Calculated properties

amorphous phase of Al2O3, reaction Al-O + H2O → Al-OH + H-O of one molecule with one Al-O bond, at one 1.72 Å bond picked for a low transition state, with the attacked Al bonded to 4 O, and the leaving O to 3 Al at angles of 127° and 148° to the bond, at the transition state by r²SCAN+rVV10 (remark: a learned potential made the glass; other bonds change too; the attacked bond doesn't fully break; a higher saddle may lie on the way) => Bader charge of the attacked Al 2.48 e, Bader charge of the leaving O -1.55 e, Bader charge of the molecule's O -1.40 e, Bader charge of the transferred H 0.64 e